First-principles data

| Crystal | Space group | Functional | Result |
|---|---|---|---|
| Sc<sub>3</sub>RhIn<sub>2</sub>GaGe<sub>2</sub> | Amm2 | r2SCAN meta-GGA | unscreened plasma frequency 2.67 eV; Fermi-surface rms average of v<sub>F</sub> 4.10 ×10⁵ m/s; interconnect figure of merit ρλ 29.4 ×10⁻¹⁶ Ω m²; minimum unscreened plasma frequency 2.65 eV; maximum plasma frequency 2.69 eV; resistivity–mean free path product along the best axis 24.8 ×10⁻¹⁶ Ω m² |
| Tl<sub>3</sub>CrSb<sub>2</sub>Te<sub>6</sub> | C2/m | r2SCAN+rVV10 | average Bader charge of Tl 0.43 e; average Bader charge of Cr 1.04 e; average Bader charge of Sb 0.65 e; average Bader charge of Te -0.60 e |
| Y<sub>2</sub>RhIrGe<sub>2</sub> | Pmc2<sub>1</sub> | r2SCAN meta-GGA | 450 nm reflectance 43 %; 550 nm reflectance 45 %; 633 nm reflectance 40 %; 650 nm reflectance 41 % |
| YPt<sub>3</sub>Si | P4mm | r2SCAN meta-GGA | density of electronic states at ε<sub>F</sub> 0.46 per eV per atom |
| Na<sub>3</sub>Nd<sub>2</sub>SmTe<sub>6</sub> | C2/m | r2SCAN+rVV10 | electron DOS effective mass 1.1 m₀; CB effective density of states at room temperature 3.1e+19 cm^-3; E<sub>CB2</sub> − E<sub>CB1</sub> 0.28 eV; valence-band hole effective mass 0.62 m₀; m<sub>dh</sub>* 1.1 m₀; effective density of states at the valence band edge at room temperature 3.1e+19 cm^-3 |
| Mg<sub>14</sub>ZrZn | P-6m2 | r2SCAN meta-GGA | ΔH<sub>f</sub> 0.02 eV per atom |
| La2RuRh3As4 | P-4m2 | r2SCAN meta-GGA | 450 nm reflectance 42 %; 550 nm reflectance 47 %; 633 nm reflectance 50 %; 650 nm reflectance 49 % |
| SrCaZn2 | P4/mmm | r2SCAN meta-GGA | magnitude of the Ca quadrupole coupling constant 0.274 MHz; highest ν<sub>NQR</sub>(Ca) 0.059 MHz; principal component of the electric field gradient at the zinc site 1.47 ×10²¹ V/m²; zinc electric field gradient (EFG) asymmetry parameter 0.86; magnitude of the Zn quadrupole coupling constant 4.33 MHz; highest ν<sub>NQR</sub>(Zn) 1.17 MHz |